DFT results

Within DFT-r2SCAN, tetragonal CuRh2V (P4/mmm) is found to have a mean Bader basin volume (V) of 9.3 Å³, a mean Bader basin volume (Rh) of 15.8 Å³ and a mean Bader basin volume (Cu) of 10.9 Å³.
Within DFT-r2SCAN, trigonal Al2Zn2AgCa (P-3m1) is found to have a mean Bader basin volume (Ca) of 14.8 Å³, a mean Bader basin volume (Ag) of 21.2 Å³, a mean Bader basin volume (Zn) of 24.2 Å³ and a mean Bader basin volume (Al) of 15.1 Å³.